[r2SCAN] trigonal ZnCo₂Se₄ (P3̄m1): theoretical band gap = 0.00 eV
[r²SCAN+U] orthorhombic Cu₂CoO₃ (Pmmn): formation energy = -0.94 eV per atom